DFT results

With r2SCAN+rVV10, we obtain for bis(cyclopentadienyl)ruthenium adsorbed on 1 ML H(fcc)/Ru(0001) (surface cell area 1.01 nm²) a supercell dipole moment change due to adsorption, positive when the positive end points to the vacuum of 0.29 e Å, a ΔWF upon adsorption of -0.53 eV, a ZPE correction to E_ads of 0.01 eV and a harmonic adsorption entropy at 250 °C and 1 bar of -153 J/(mol K).
With transition-state theory on r2SCAN+rVV10, we obtain for the reaction Ru(tmm)(CO)3 → Ru(tmm)(CO)2* + CO* (Ru(tmm)(CO)3 = tricarbonyl(trimethylenemethane)ruthenium) at a full inhibitor layer of imidazole (bound by imidazole → C3H3N2* + ½ H2; 6.1 per nm²) on bare Cu(111) (1.48 nm² cell, gas at 10 Pa) (remark: not checked against measurements; a higher saddle may lie on the way; a surface atom is drawn up, over an unknown barrier; from a constrained structure, not a true saddle; with estimated vibrations) an Arrhenius activation energy of the reaction from the adsorbed state at 250 °C of 2.74 eV, a log10 of the forward prefactor in s⁻¹ at 250 °C, with the adsorbed state as the initial state of 12.6, a log10[k(250 °C)/s⁻¹] for the adsorbed precursor state reacting of -13.8 and a log10 of the one-way (forward) rate per site in s⁻¹ at 250 °C, with no reverse reaction of -23.9.
Calculations on the reaction [C6H6N]* + Si(OH)(OtBu)3 → OH* + [C6H6N]Si(OtBu)3* (Si(OH)(OtBu)3 = tris(tert-butoxy)(hydroxy)silane) at a full inhibitor layer of aniline (bound by aniline → C6H6N* + ½ H2; 2.7 per nm²) on bare (110) face of tungsten (surface cell area 1.48 nm²) with rev-vdW-DF2//r2SCAN+rVV10 (remark: not checked against measurements) yield a ΔE, separated reactants → adsorbed products of -0.44 eV.
With transition-state theory on r2SCAN+rVV10, we obtain for the reaction [C4H11O3P]* + Ru(tmm)(CO)3 → [C4H11O3P]Ru(tmm)(CO)2* + CO (Ru(tmm)(CO)3 = tricarbonyl(trimethylenemethane)ruthenium) at a full inhibitor layer of butylphosphonic acid (bound by BuPO3H2 + OH* → PC4H10O3* + H2O; 3.8 per nm²), less one molecule per cell, on disordered RuO2 layer on Ru(0001), with 3.8 OH per nm² (a model of ruthenium's native oxide) (1.57 nm² cell, gas at 10 Pa) (remark: not checked against measurements; an unconfirmed saddle; its electronic state is in doubt; one patch of a glass that a learned potential made; the reference layer relaxed to a lower form; with estimated vibrations) a log10 of the fraction of impinging molecules that react at 250 °C of -17.0.
Calculations on bis(ethylcyclopentadienyl)ruthenium adsorbed on a full inhibitor layer of CF3C2H4SH (bound by CF3C2H4SH → C3H4SF3* + ½ H2; 5.6 per nm²) on bare TiN(100) (1.78 nm² cell) with optB88-vdW//r2SCAN+rVV10 (remark: not checked against measurements) yield a non-dissociative adsorption energy (negative if bound) of -0.94 eV.
Calculations on the reaction O-H* + Ni(dmap)2 → O-Ni(dmap)* + Hdmap (Ni(dmap)2 = bis(1-dimethylamino-2-propoxo)nickel) on methylated amorphous SiO2 (a model of SiOCH), with 2.8 Si-CH3 and 1.4 OH per nm² (1.45 nm² cell) with rev-vdW-DF2//r2SCAN+rVV10 (remark: r2SCAN+rVV10 missed its lab check on barriers; a lower path may exist; a spin crossing wasn't calculated; its electronic state is in doubt; one patch of a glass that a learned potential made; the slab may have a lower form) yield a reaction barrier from the adsorbed state of 0.87 eV and a TS energy relative to separated reactants of -0.34 eV.
Calculations on the reaction C4H7O2* + H2O → nPrCOOH + OH* at a full inhibitor layer of butanoic acid (bound by nPrCOOH + NH2* → C4H7O2* + NH3; 4.3 per nm²) on amorphous Si3N4 surface with 4.3 NH2 nm⁻² and 4.3 NH nm⁻² (1.16 nm² supercell, gas pressure 10 Pa) with transition-state theory on optB88-vdW//r2SCAN+rVV10 (remark: r2SCAN+rVV10 missed its lab check on layers' densities and losses; a higher saddle may lie on the way; a lower path may exist; an unconfirmed saddle; its edge-sharing tetrahedra may be unusually reactive; one patch of a glass that a learned potential made; the loss may only thin the layer; the slab has a lower form; with estimated vibrations) yield a log10 of the net rate per site in s⁻¹ at 150 °C, for this reaction in the absence of competing ones of -1.6, a log10 of the net rate per site in s⁻¹ at 250 °C, for this reaction in the absence of competing ones of -0.7, a log10 of the net rate per site in s⁻¹ at 350 °C, for this reaction in the absence of competing ones of 0.0 and a log10 of the net rate per site in s⁻¹ at 450 °C, for this reaction in the absence of competing ones of 0.5.
With transition-state theory on r2SCAN+rVV10, we obtain for the reaction O-[C3H9Si]* + HfCpCl3 → O-Hf(C5H5)Cl2* + [C3H9Si]Cl (HfCpCl3 = trichloro(cyclopentadienyl)hafnium) at a full inhibitor layer of (dimethylamino)trimethylsilane (bound by SiMe3(NMe2) + H* → SiC3H9* + C2H7N; 2.5 per nm²) on amorphous HfO2 with 6.7 OH/nm² (1.19 nm² supercell, gas pressure 10 Pa) (remark: not checked against measurements; one patch of a glass that a learned potential made; with estimated vibrations) a log10 of the net rate per site in s⁻¹ at 150 °C, for this reaction in the absence of competing ones of -22.5, a log10 of the net rate per site in s⁻¹ at 250 °C, for this reaction in the absence of competing ones of -18.9 and a log10 of the net rate per site in s⁻¹ at 350 °C, for this reaction in the absence of competing ones of -16.3.
Calculations on (cyclopentadienyl)tris(dimethylamido)hafnium adsorbed on amorphous InGaZnO4 with 6.9 OH/nm² (surface cell area 1.16 nm²) with transition-state theory on r2SCAN+rVV10 (remark: not checked against measurements; one patch of a glass that a learned potential made; the slab has a lower form) yield an Arrhenius parameter Ea of molecular desorption at 250 °C of 2.42 eV, a log10 of the pre-exponential factor for molecular desorption in s⁻¹ at 250 °C of 22.8, a 150 °C rate constant for desorption as the intact molecule, as log10(k/s⁻¹) of -6.0, a 250 °C rate constant for desorption as the intact molecule, as log10(k/s⁻¹) of -0.5, a 350 °C rate constant for desorption as the intact molecule, as log10(k/s⁻¹) of 3.3 and a 450 °C rate constant for desorption as the intact molecule, as log10(k/s⁻¹) of 5.9.
With transition-state theory on r2SCAN+rVV10, we obtain for tricarbonyl(2,3-dimethylbutadiene)ruthenium adsorbed on hydroxylated hexagonal La2O3(0001), with 10.0 OH per nm² (1.20 nm² cell) (remark: not checked against measurements; the slab has a lower form; the surface has many forms, and lower ones may exist) an Arrhenius parameter Ea of molecular desorption at 250 °C of 0.74 eV, a log10 of the pre-exponential factor for molecular desorption in s⁻¹ at 250 °C of 18.0, a 150 °C rate constant for desorption as the intact molecule, as log10(k/s⁻¹) of 9.2, a 250 °C rate constant for desorption as the intact molecule, as log10(k/s⁻¹) of 10.9, a 350 °C rate constant for desorption as the intact molecule, as log10(k/s⁻¹) of 12.0 and a 450 °C rate constant for desorption as the intact molecule, as log10(k/s⁻¹) of 12.8.
Calculations on the reaction CH3O3S* + H2 → MeSO3H + H* at a full inhibitor layer of methanesulfonic acid (bound by MeSO3H → CH3SO3* + ½ H2; 5.9 per nm²) on bare (110) face of molybdenum (surface cell area 1.54 nm²) with RPBE//r2SCAN+rVV10 (remark: r2SCAN+rVV10 missed its lab check on layers' densities and losses; a higher saddle may lie on the way; an unconfirmed saddle) yield a reaction barrier from the adsorbed state of 1.00 eV, a TS energy relative to separated reactants of 1.18 eV and a largest on-path barrier, referenced to a local minimum along the path of 1.18 eV.
With transition-state theory on HSE06-D3(BJ)//r2SCAN+rVV10, we obtain for the reaction Ru(EtCp)* + H2 → RuH* + EtCpH on O-Ru(EtCp)*-modified a-Al2O3 (7.2 OH per square nanometre), the chemisorbed product of O-H* + Ru(EtCp)(NC4H4) → O-Ru(EtCp)* + pyrrole (1.11 nm² supercell, gas pressure 10 Pa) (remark: not checked against measurements; from a constrained structure, not a true saddle; one patch of a glass that a learned potential made; the precursor's own reaction is doubtful; the reference surface relaxed to a lower form; the slab has a lower form; with estimated vibrations) a log10[k(250 °C)/s⁻¹] for the adsorbed precursor state reacting of 4.4.